Within PBEsol, the (010) surface plane of orthorhombic InGaAlAs₃ (Imm2) (6.2 Å thick film) is found to have an avg. NN distance r_NN of 2.498 angstrom, a slab thickness between the outermost nuclei of 4.723 angstrom and a separation of the closest pair of atoms of 2.453 angstrom.